According to r2SCAN+rVV10, SrAgTeF (space group P4/nmm) has a volume of 22.3 Å3/atom.
According to r²SCAN, Sc2Zr5GeSe14 (space group P-1, #2) has a volume of 26.5 Å3/atom.
According to HSE06, La13Ir3O24 (space group R-3, #148) has a volume of 15.9 Å3/atom.
According to r²SCAN, Y4MnS7 (space group Cm, #8) has a volume of 22.0 Å3/atom.